Calculations on LiCuO2 (space group C2/m) with an optimally tuned hybrid (PBE-based) yield a tuned share of exact exchange at short range of 18.9 % and a spread of the Wannier function that it's tuned on of 0.88 Å². With an optimally tuned hybrid (PBE-based), we obtain for SrZnAsF (space group P4/nmm) a tuned share of exact exchange at short range of 25.7 % and a spread of the Wannier function that it's tuned on of 2.98 Å². With an optimally tuned hybrid (PBE-based), we obtain for CaGaSiN3 (space group Cc) a tuned share of exact exchange at short range of 24.2 % and a spread of the Wannier function that it's tuned on of 1.53 Å². Calculations on Ba3In2O5Cl2 (space group I213) with an optimally tuned hybrid (PBE-based) yield a tuned share of exact exchange at short range of 24.0 % and a spread of the Wannier function that it's tuned on of 1.78 Å². Calculations on LiTlHgTe2 (space group I-4m2) with an optimally tuned hybrid (PBE-based) yield a tuned share of exact exchange at short range of 26.0 % and a spread of the Wannier function that it's tuned on of 3.42 Å². With an optimally tuned hybrid (PBE-based), we obtain for Sb3AsO6 (space group P-1) a tuned share of exact exchange at short range of 22.5 % and a spread of the Wannier function that it's tuned on of 1.02 Å². Calculations on InTe (space group C2/m) with an optimally tuned hybrid (PBE-based) yield a tuned share of exact exchange at short range of 27.4 % and a spread of the Wannier function that it's tuned on of 3.76 Å². Calculations on Ruddlesden–Popper Li2SrTa2O7 (space group I4/mmm) with an optimally tuned hybrid (PBE-based) yield a tuned share of exact exchange at short range of 24.6 % and a spread of the Wannier function that it's tuned on of 1.21 Å².